First-principles data

With r²SCAN, we obtain for Ba₄Al₃Si₅ [P6̄m2] a permittivity at 633 nm (ε1) of 5.9 and a permittivity at 633 nm (ε2) of 8.7.